DFT results

CuNiFeKrS4 (P2_1/m); r2SCAN+rVV10; net magnetization 0.00 Bohr magnetons per atom
CuFeO3 (R-3); r2SCAN+U; net magnetization 0.60 Bohr magnetons per atom
RbFeRh2O6 (R-3); r2SCAN+U (remark: the magnetic order is undecided); net magnetization 0.30 Bohr magnetons per atom
CrNi2Ir (P4_2/mmc); r²SCAN; net magnetization 0.35 Bohr magnetons per atom
Au7Sn2C (P-31m); r²SCAN; net magnetization 0.00 Bohr magnetons per atom
PdIn4Bi3Sb (P-43m); r2SCAN+rVV10; net magnetization 0.00 Bohr magnetons per atom
SiAs2S5 (P2_1/c); r2SCAN+rVV10; net magnetization 0.00 Bohr magnetons per atom
BeAl2Ge2As4 (P1); r2SCAN+rVV10; net magnetization 0.00 Bohr magnetons per atom
ScCuGe (F-43m); r²SCAN; net magnetization 0.00 Bohr magnetons per atom
Na4Mn3SiO7 (P3); r2SCAN+U; net magnetization 0.00 Bohr magnetons per atom
ZnMnCrTe3 (P4mm); r2SCAN+rVV10; net magnetization 0.00 Bohr magnetons per atom
Cs2FeO4 (Pnma); r2SCAN+U (remark: the magnetic order is undecided); net magnetization 0.29 Bohr magnetons per atom
UB2 (P6/mmm); r²SCAN (remark: the magnetic order is undecided); net magnetization 0.40 Bohr magnetons per atom
Ba2HfReN5 (Imma); r²SCAN (remark: the magnetic order is undecided); net magnetization 0.00 Bohr magnetons per atom
AgVO2(NO3) (P2_1/m); HSE06+D3 (remark: the magnetic order is undecided); net magnetization 0.12 Bohr magnetons per atom
Al5N4 (P6_3mc); r²SCAN; net magnetization 0.00 Bohr magnetons per atom
YCoTiI7 (P-1); r2SCAN+U+rVV10 (remark: the magnetic order is undecided); net magnetization 0.10 Bohr magnetons per atom
Cr2SiBi (P-1); r2SCAN+rVV10 (remark: the magnetic order is undecided); net magnetization 0.02 Bohr magnetons per atom
GeSeS (P-4); r2SCAN+rVV10; net magnetization 0.00 Bohr magnetons per atom
GaRhF6 (R-3); r²SCAN; net magnetization 0.00 Bohr magnetons per atom
NiFeAl2S5 (C2/m); r2SCAN+rVV10 (remark: the magnetic order is undecided); net magnetization 0.34 Bohr magnetons per atom
Ti4MnCo3 (Im-3m); r²SCAN; net magnetization 0.25 Bohr magnetons per atom
HgAs2 (P-3m1); r2SCAN+rVV10; net magnetization 0.00 Bohr magnetons per atom
CuSi3 (P-3m1); r²SCAN; net magnetization 0.00 Bohr magnetons per atom
AlRuVO5 (P2/c); r2SCAN+U; net magnetization 0.00 Bohr magnetons per atom
RuS2 (Pnnm); r2SCAN+rVV10; net magnetization 0.00 Bohr magnetons per atom
NiP (P63/mmc); r2SCAN+rVV10; net magnetization 0.00 Bohr magnetons per atom
BaLaCoRuO6 (P2_1); r2SCAN+U; net magnetization 0.00 Bohr magnetons per atom
Ca2SnS4 (C2/m); r2SCAN+rVV10; net magnetization 0.00 Bohr magnetons per atom
Ag2ZnSnS3 (C2); r2SCAN+rVV10; net magnetization 0.00 Bohr magnetons per atom
Zn3(AsO4)2 (Cmce); r2SCAN+rVV10; net magnetization 0.00 Bohr magnetons per atom
Sc4NbS8 (R-3m); r²SCAN; net magnetization 0.00 Bohr magnetons per atom